Computed values

At the r2SCAN+rVV10 level, a Ni (111)/BaO-terminated BaZrO3 (001) stack (remark: this method failed a lab check: a work of adhesion's change between two substrates) shows a work of separation (WoS) of 1.04 J m⁻², a work of adhesion (lesser of the work of separation and twice the metal surface energy) of 1.04 J m⁻² and a θ_c of 125 deg.
At the r2SCAN with hybrid band edges level, amorphous Zr0.6Ba0.4O1.6 on 4H-SiC (remark: a learned potential made the glass) shows a valence band offset (barrier for holes) of 2.03 eV.
At the r2SCAN+rVV10 level, P63/mmc Hf(10-11) on Fdd2 Sr3As4(110) shows a shortest interatomic distance across the interface of 2.56 Å and a dipole-induced potential shift at the interface of 0.736 eV.
According to r2SCAN+rVV10, the TiNiSn (110) [F-43m]/CdS (110) [F-43m] interface has a work of interfacial separation of 2.12 J m⁻², a shortest interatomic distance across the interface of 2.23 Å and a dipole-induced potential shift at the interface of -0.285 eV.
At the r2SCAN+rVV10 level, the PaAs2 (001) [P4/nmm]/Ta (110) [Im-3m] interface shows a work of interfacial separation of 3.51 J m⁻², a shortest interatomic distance across the interface of 2.58 Å and an interfacial contact potential of -0.320 eV.
At the DFT (r2SCAN) level, HfO2 covered by Al3Ti (remark: a learned potential made the glass) shows an electrode work function (WF) after interface cleavage of 4.07 eV and a work of separation W_sep without relaxation of 2.19 J m⁻².
According to r2SCAN+rVV10, the MoO2 (101) [P42/mnm]/CaPdF6 (01-12) [R-3] interface (remark: this method failed a lab check: work of separation) has a work of interfacial separation of 2.68 J m⁻².
According to r2SCAN+rVV10 with HSE06 band edges, P-3m1 Ta2C(10-10) on P-1 Ca2V2O7(001) (remark: this method failed a lab check: a barrier's change between two metals on one substrate) has an electron Schottky barrier of 0.619 eV and a hole Schottky barrier of 3.89 eV.
At the r2SCAN+rVV10 with HSE06 band edges level, Cd (10-10) [P63/mmc] on In4Se3 (010) [Pnnm] (remark: this method failed a lab check: a barrier's change between two metals on one substrate) shows an electron Schottky barrier of 0.00381 eV and a hole Schottky barrier of 0.619 eV.
According to r2SCAN+rVV10, the C (0001) [P63/mmc]/Au2O3 (010) [Fdd2] interface, coincidence cell 2 has a shortest interatomic distance across the interface of 2.66 Å and a dipole-induced potential shift at the interface of -1.90 eV.
According to r2SCAN+rVV10, the PtSe2 (0001) [P-3m1]/CdTe (110) [F-43m] interface (remark: this method failed a lab check: work of separation) has a work of interfacial separation of 0.222 J m⁻².
At the r2SCAN+rVV10 level, the Mg2Si (111) [Fm-3m]/Ga2AsP (100) [P-4m2] [zincblende (110)] interface shows a work of interfacial separation of 0.864 J m⁻², a shortest interatomic distance across the interface of 2.45 Å and a dipole-induced potential shift at the interface of -1.67 eV.
At the r2SCAN+rVV10 level, the KBr (110) [Fm-3m]/AlGaAs2 (112) [P-4m2] [zincblende (110)] interface shows a work of interfacial separation of 0.304 J m⁻², a shortest interatomic distance across the interface of 2.41 Å and a dipole-induced potential shift at the interface of -1.33 eV.
According to r2SCAN+rVV10, Fm-3m PbSe(110) on P2/c InNbO4(110) has a work of interfacial separation of 0.668 J m⁻², a shortest interatomic distance across the interface of 2.32 Å and a dipole-induced potential shift at the interface of -0.126 eV.
At the hybrid DFT (HSE06) level, chalcopyrite MgSnP2 shows a calculated E_gap of 2.10 eV.
According to DFT (r2SCAN), Mn4CoNi3Ge4 (Pm) (remark: the magnetic order is undecided) has a magnetization M of 0.00 μ_B/atom.
According to r2SCAN+rVV10, the VN (100) [Fm-3m]/NiSi (111) [Pnma] interface, coincidence cell 2 has a work of interfacial separation of 2.02 J m⁻², a shortest interatomic distance across the interface of 1.89 Å and an interfacial contact potential of -0.867 eV.
At the r2SCAN+rVV10 level, I4/mcm CuAl2(110) on Pm-3m Ti3AlN(100) shows a work of interfacial separation of 2.72 J m⁻², a shortest interatomic distance across the interface of 2.47 Å and an interfacial contact potential of 0.315 eV.
According to r2SCAN+rVV10 with HSE06 band edges, the NdPO4 (010) [P21/c]/CaF2 (111) [Fm-3m] heterojunction (remark: 4f levels left out) has a barrier height for holes going from the film to the substrate of 2.17 eV and a barrier height for electrons going from the substrate to the film of 0.190 eV.
According to r2SCAN+rVV10, P63/mmc Re(10-10) on P-3m1 Er2O2Se(01-11), fit 3 has a shortest interatomic distance across the interface of 2.06 Å and a dipole-induced potential shift at the interface of 1.21 eV.
According to r2SCAN+rVV10 with HSE06 band edges, TiRu (100) [Pm-3m] on ZrSiO4 (110) [I41/amd] (remark: this method failed a lab check: a barrier's change between two metals on one substrate) has an electron Schottky barrier of 1.44 eV and a hole Schottky barrier of 5.05 eV.
According to r2SCAN+rVV10, the LaTaO4 (100) [P21/c]/YScO3 (100) [Pnma] interface has a work of interfacial separation of 1.53 J m⁻², a shortest interatomic distance across the interface of 2.27 Å and a dipole-induced potential shift at the interface of -0.604 eV.
According to DFT (r2SCAN), orthorhombic NbSn2 (Fddd) has a ρ of 8.12 g/cm^3, an energy above the lowest-energy combination of other phases of -2 meV/atom, a cohesive energy of 4.43 eV/atom and a N(E_F) of 0.54 per eV per atom. Experiment gives NbSn2 (Fddd) a density of 8.08 g/cm³.
At the r2SCAN+rVV10 with HSE06 band edges level, the CoAsS (010) [Pca21]/GaP (100) [F-43m] heterojunction shows a barrier height for holes going from the film to the substrate of -0.339 eV and a barrier height for electrons going from the substrate to the film of -0.767 eV.
According to r2SCAN+rVV10, the BaCl2 (001) [Pnma]/MoTe2 (0001) [P63/mmc] interface has a work of interfacial separation of 0.284 J m⁻², a shortest interatomic distance across the interface of 3.54 Å and a dipole-induced potential shift at the interface of 0.116 eV.
At the r2SCAN+rVV10 level, the Nb (110) [Im-3m]/Ge (110) [Fd-3m] interface shows a shortest interatomic distance across the interface of 2.65 Å and a dipole-induced potential shift at the interface of 0.0735 eV.
At the r2SCAN+rVV10 level, P63/mmc Tl(10-11) on P63/m Si3N4(10-10) (remark: this method failed a lab check: work of separation) shows a work of interfacial separation of 1.27 J m⁻².
According to r2SCAN+rVV10 with HSE06 band edges, I4/mcm Nb5Si3(100) on P42/nmc ZrO2(001) (remark: this method failed a lab check: a barrier's change between two metals on one substrate) has an electron Schottky barrier of 1.39 eV and a hole Schottky barrier of 4.30 eV.
At the HSE06 with spin–orbit coupling level, the Zn0.5Cd0.5Se–Hg0.125Zn0.125Cd0.3125Mg0.4375Se heterointerface grown on InP(001) shows a barrier height for electrons going from the first layer to the second layer of 0.0362 eV, a barrier height for holes going from the first layer to the second layer of 0.211 eV, a calculated bandgap of the first layer of 1.75 eV and a calculated bandgap of the second layer of 2.00 eV.
According to a dielectric-dependent hybrid with spin–orbit coupling, the PbZr0.5Ti0.5O3–SrSnO3 heterointerface grown on SrSnO3(001) (remark: this method failed a lab check: barrier for electrons) has a barrier height for electrons going from the first layer to the second layer of -0.397 eV.
At the r2SCAN+rVV10 with HSE06 band edges level, Al (100) [Fm-3m] on ZnGeP2 (110) [I-42d], coincidence cell 2 (remark: this method failed a lab check: a barrier's change between two metals on one substrate) shows an electron Schottky barrier of 0.945 eV and a hole Schottky barrier of 0.923 eV.
According to r2SCAN+rVV10, the NbTe2 (20-1) [C2/m]/CdS (110) [F-43m] interface has a shortest interatomic distance across the interface of 3.39 Å and a dipole-induced potential shift at the interface of -0.324 eV.